Crystal & Space group & Theory & Formation energy from the elements [eV/atom] \\
\hline
LaCuNb2O7Cl & Pbam & r²SCAN+U & -2.77 \\
Nb$_{2}$Cd$_{2}$O$_{7}$ & Ima2 & r2SCAN & -2.35 \\
Ba4Ag6F19 & I23 & r2SCAN & -2.48 \\
CsEr2Cu3S5 & Cmcm & r2SCAN & -1.46 \\
Ca$_{3}$SiH$_{2}$ & Cmcm & r2SCAN & -0.58 \\
SnZrMg & Pnma & r2SCAN & -0.38 \\
Ga$_{5}$Rh$_{3}$La$_{2}$ & Ibam & r2SCAN & -0.86 \\
Sc3Zr3IrTe2 & P-62m & r2SCAN & -0.80 \\
VZnTlF$_{6}$ & Imma & r²SCAN+U & -2.74 \\
La2Ni2Te & P-6m2 & r²SCAN+rVV10 & -0.85 \\
AgNi$_{5}$Sc$_{6}$ & Cmmm & r2SCAN & -0.41 \\
Zr2CoGe & P21/m & r2SCAN & -0.59 \\
C20H14ClFeNO2 & P-1 & r²SCAN+rVV10 & -0.06 \\
C$_{22}$H$_{12}$S & P2$_{1}$ & r²SCAN+rVV10 & 0.03 \\
In$_{3}$Mn$_{2}$Hf$_{3}$ & P$\bar{6}$2m & r2SCAN & -0.18 \\
Hg$_{3}$FrF$_{9}$ & P6/mmm & r2SCAN & -1.62 \\
Ni$_{8}$Ge & I4/mmm & r2SCAN & -0.07 \\
Rb5SbO5 & C2/c & r2SCAN & -1.56 \\
Cu$_{2}$Rb$_{3}$F$_{6}$ & I4/mmm & r2SCAN & -2.34 \\
Ti$_{2}$CuBa$_{2}$F$_{14}$ & C2/c & r2SCAN & -3.58 \\
ReCs$_{5}$O$_{6}$ & C2/m & r2SCAN & -1.77 \\
ScZr3Co8 & R3m & r2SCAN & -0.23 \\
Al$_{2}$CaSr$_{2}$P$_{4}$ & C2/m & r2SCAN & -1.14 \\
CoTa$_{4}$As & P4/mcc & r2SCAN & -0.31 \\
Ga$_{2}$Co$_{3}$La & P6/mmm & r2SCAN & -0.23 \\
CoMoBaP$_{2}$ & I$\bar{4}$m2 & r2SCAN & -0.80 \\
Mo6Mn6P7 & P-6 & r2SCAN & -0.56 \\
HfCr$_{3}$GaSe$_{8}$ & R3m & r2SCAN & -0.98 \\
Na2HoErS4 & P2/m & r2SCAN & -2.15 \\
GaPd$_{4}$La$_{2}$As$_{3}$ & P$\bar{4}$m2 & r2SCAN & -1.01 \\
Zn$_{2}$Pt$_{3}$Ti$_{2}$ & R$\bar{3}$m & r2SCAN & -0.77 \\
CuPtPdTa & I$\bar{4}$m2 & r2SCAN & -0.48 \\